hexagonal Ba2Bi2CuPt [P-6m2]
functional: DFT (r2SCAN)
formation energy from the elements: -0.79 eV atom⁻¹